{"compound": "O/Cu(111) at a coverage of 6.1 atoms/nm²", "system": "recoil ejection of Cu from the surface, kick along the outward normal to the Cu atom, which has 9 Cu-Cu and 1 Cu-O bonds to the surface and lies 1.13 Å below the highest atom, 0.66 nm² cell at 0 K, one trajectory after a recoil of 7.139 eV", "method": "r²SCAN molecular dynamics", "perpendicular kinetic energy E⊥ of Cu at 12.89 fs [eV]": 6.34, "perpendicular kinetic energy E⊥ of Cu at 23.27 fs [eV]": 5.78, "perpendicular kinetic energy E⊥ of Cu at 36.31 fs [eV]": 5.18, "perpendicular kinetic energy E⊥ of Cu at 47.91 fs [eV]": 4.51, "perpendicular kinetic energy E⊥ of Cu at 63.17 fs [eV]": 3.61, "perpendicular kinetic energy E⊥ of Cu at 80.34 fs [eV]": 2.70}